DFT results

compound & symmetry & case & functional & result \\
\hline
triclinic NaP$_2$S$_6$Y & P$\bar{1}$ & neutral sulfur vacancy (V$_{S}$) (site 3 of 6), supercell size: 40 atoms & HSE06 & theoretical width of the largest electronic gap close to E$_F$ 3.428 eV; theoretical occupied-unoccupied gap 3.428 eV \\
triclinic BiMnNbO$_5$ & P1 & bismuth-site antimony (Sb$_{Bi}$), on 1 of 4 sublattice sites & HSE06 & theoretical width of the largest electronic gap close to E$_F$ 3.915 eV; theoretical occupied-unoccupied gap 3.915 eV; net spin magnetisation per cell 0.000 μB; largest atomic spin magnetic moment 4.385 μB \\
monoclinic S$_4$Se$_3$Sn$_4$Te & Cm & tin-site indium (In$_{Sn}$) (site 3 of 3), on 1 of 8 sublattice sites & HSE06 & theoretical width of the largest electronic gap close to E$_F$ 0.621 eV; theoretical occupied-unoccupied gap 0.000 eV \\
Ge6SSeTe4 & P1, triclinic & - & LDA & theoretical width of the largest electronic gap close to E$_F$ 0.281 eV; theoretical occupied-unoccupied gap 0.281 eV \\